Within DFT-r2SCAN, an O atom (bonded to 1 In and 2 Ga; 3.39 Å from the defect) at an O vacancy (charge 0; the missing O was bonded to 2 In and 1 Ga; nearest metals Ga at 1.7 Å, In at 1.9 Å, In at 2.7 Å, In at 3.5 Å and In at 3.6 Å) in InGaZnO₄ (amorphous) (remark: not checked against measurements; a learned potential made the glass; with the core hole its sign may differ) is found to have an initial-state oxygen 1s core-electron binding energy minus its mean value in the film without defects of -0.26 eV and an initial-state O 1s core-level binding energy shift relative to the same atom in the defect-free structure of -0.06 eV.

Within DFT-r2SCAN, an O atom (bonded to 1 In, 1 Ga and 2 Zn; 3.41 Å from the defect) at an O vacancy holding two H (charge 0; as two H on metals; the missing O was bonded to 2 In and 1 Ga; nearest metals Ga at 1.8 Å, In at 2.1 Å, In at 2.4 Å, Ga at 3.4 Å and Zn at 3.5 Å) in non-crystalline In–Ga–Zn oxide with [In]:[Ga]:[Zn] = 3:1:2 (remark: not checked against measurements; a learned potential made the glass; with the core hole its sign may differ) is found to have an initial-state oxygen 1s core-electron binding energy minus its mean value in the film without defects of 0.14 eV and an initial-state O 1s core-level binding energy shift relative to the same atom in the defect-free structure of -0.13 eV.